First-principles data

| Crystal | Space group | Theory | Result |
|---|---|---|---|
| Ac6CmO12 | R-3 | DFT (r2SCAN) | mh* (ab plane) 5.7 m0; hole eff. mass (c direction) 14 m0 |
| Al(SH)S | Cmc2_1 | r2SCAN+rVV10 | a-axis hole effective mass 0.26 m0; hole eff. mass (c direction) 0.76 m0 |
| Bi3S4Cl | C2/m | r2SCAN+rVV10 | hole effective mass along the b axis 0.23 m0; a-axis hole effective mass 0.37 m0; hole effective mass mh* normal to the (001) plane 1.2 m0 |
| sodium silver palladium chloride (Na2AgPdCl6) | P1 | DFT (r2SCAN) | mh* at 8° from [1−11] 0.65 m0; mh* at 10° from [1−1−1] 1.4 m0; mh* at 10° from [11−1] 2.2 m0 |
| lithium samarium yttrium telluride (Li3Sm2YTe6) | C2/m | r2SCAN+rVV10 | hole effective mass mh* normal to the (001) plane 0.25 m0; hole effective mass along the b axis 1.4 m0; a-axis hole effective mass 1.4 m0 |
| Sn(CH3)2(SCN)2 | Pmmn | r2SCAN+rVV10 | hole eff. mass (c direction) 2.8 m0; a-axis hole effective mass 3.3 m0; hole effective mass along the b axis 9.2 m0 |
| YAc3P2N6 | P-3m1 | DFT (r2SCAN) | mh* (ab plane) 2.0 m0; hole eff. mass (c direction) 1.1 m0 |
| K3Cr(AsO4)2 | P-3m1 | r2SCAN+U | mh* (ab plane) 3.2 m0 |
| cesium thallium indium chloride (CsTl2InCl6) | R-3 | r2SCAN+rVV10 | mh* (ab plane) 1.6 m0; hole eff. mass (c direction) 4.4 m0 |
| La4N2Te3 | C2/m | r2SCAN+rVV10 | hole effective mass along the b axis 0.74 m0; mh at 10° to the (001) plane normal 0.87 m0; mh* (10° from a) 1.9 m0 |
| Rb2CdP2S6 | P2_1/c | r2SCAN+rVV10 | mh* (11° from a) 1.6 m0; hole effective mass along the b axis 2.2 m0; mh at 11° to the (001) plane normal 5.3 m0 |
| P4S3 | Pnma | r2SCAN+rVV10 | hole effective mass along the b axis 2.4 m0; hole eff. mass (c direction) 3.9 m0; a-axis hole effective mass 5.5 m0 |
| C17H14BrFO2S | P-1 | r2SCAN+rVV10 | mh* at 18° from [110] 3.1 m0; mh* at 11° from [1−10] 3.6 m0 |
| sodium manganese nitride (Na4MnN3) | C2/c | DFT (r2SCAN) | hole eff. mass (c direction) 1.5 m0; effective hole mass mh along the reciprocal axis a* 17 m0; hole effective mass along the b axis 35 m0 |
| Ba2Fe2As2N | C2/m | DFT (r2SCAN) | hole effective mass at 3° from the normal to the bc plane 2.4 m0; hole effective mass along the b axis 3.7 m0; hole band mass in a direction inclined at 3° to [001] 4.9 m0 |
| NaPtPaSe3 | Cmcm | DFT (r2SCAN) | a-axis hole effective mass 0.51 m0; hole eff. mass (c direction) 3.5 m0 |
| rubidium sodium silver bromide (Rb2NaAgBr4) | Imma | r2SCAN+rVV10 | hole effective mass along the b axis 1.0 m0; a-axis hole effective mass 3.6 m0; hole eff. mass (c direction) 21 m0 |
| cesium mercury fluoride (CsHg2F5) | Immm | DFT (r2SCAN) | hole eff. mass (c direction) 1.9 m0; hole effective mass along the b axis 8.2 m0; a-axis hole effective mass 9.5 m0 |
| PdN2F3 | C2/m | r2SCAN+rVV10 | hole effective mass along the b axis 0.27 m0 |
| CoGeAsO6 | C2/c | r2SCAN+U | hole band mass in a direction inclined at 7° to [001] 1.5 m0; hole effective mass along the b axis 5.6 m0; hole effective mass at 7° from the normal to the bc plane 7.1 m0 |
| Ba4AsPCl2 | P2/m | r2SCAN+rVV10 | hole effective mass along the b axis 1.4 m0; hole effective mass at 4° from the normal to the bc plane 4.5 m0; hole band mass in a direction inclined at 4° to [001] 11 m0 |
| sodium barium actinium telluride (NaBa2AcTe4) | P2/m | r2SCAN+rVV10 | mh* at 3° from [101] 0.71 m0; hole effective mass along the b axis 1.3 m0; mh* at 2° from [10−1] 1.9 m0 |
| thallium aluminum chromium oxide (TlAlCr2O8) | C2/m | DFT (r2SCAN) | hole effective mass mh* normal to the (001) plane 1.5 m0; hole effective mass along the b axis 2.8 m0; a-axis hole effective mass 7.3 m0 |
| KTaB2O6 | Pmn21 | DFT (r2SCAN) | hole eff. mass (c direction) 1.9 m0; hole effective mass along the b axis 2.7 m0; a-axis hole effective mass 3.1 m0 |
| rubidium gadolinium magnesium selenide (RbGdMgSe3) | Cmcm | r2SCAN+rVV10 | a-axis hole effective mass 0.98 m0; hole effective mass along the b axis 2.0 m0; hole eff. mass (c direction) 11 m0 |
| Li2HPO3·H2O | P2_1/c | r2SCAN+rVV10 | mh at 8° to the (001) plane normal 1.7 m0; mh* (8° from a) 8.0 m0; hole effective mass along the b axis 14 m0 |
| barium tin sulfide (Ba2SnS4) | Ama2 | r2SCAN+rVV10 | a-axis hole effective mass 0.90 m0; hole eff. mass (c direction) 1.7 m0; hole effective mass along the b axis 2.8 m0 |
| ErPSe4 | P-1 | r2SCAN+rVV10 | hole effective mass at 4° from the normal to the ac plane 0.82 m0; hole band mass in a direction inclined at 2° to [001] 1.8 m0; hole effective mass at 4° from the normal to the bc plane 4.0 m0 |
| calcium indium antimonide (Ca11InSb9) | Iba2 | r2SCAN+rVV10 | hole effective mass along the b axis 0.40 m0; hole eff. mass (c direction) 0.50 m0; a-axis hole effective mass 0.54 m0 |
| thallium yttrium chromium sulfide (Tl3Y2CrS6) | C2/m | DFT (r2SCAN) | hole effective mass mh* normal to the (001) plane 0.21 m0; a-axis hole effective mass 0.74 m0; hole effective mass along the b axis 0.77 m0 |
| RbMnICl6 | Cm | r2SCAN+U+rVV10 | mh at 13° to the (001) plane normal 3.1 m0; hole effective mass along the b axis 3.2 m0; mh* (13° from a) 5.2 m0 |
| CuV3(PO4)4 | Pm | r2SCAN+U | hole effective mass along the b axis 3.9 m0; a-axis hole effective mass 4.2 m0 |